Computed values

Compound; Case; Functional; Remark; Bond length O-S [Å]; Hydrogen-bond length from H to its acceptor (accepted from O) [Å]; Height above the adsorbate-free surface's top heavy atom [Å]
amorphous HfO2 with a surface OH density of 6.7 nm⁻²; "O atom (bonded to S; accepting an H bond from O) of intact adsorbed SO2, areal coverage of 0.84 per square nanometer"; r2SCAN+rVV10; one small patch, and a learned potential made the glass; 1.47; 1.76; -0.2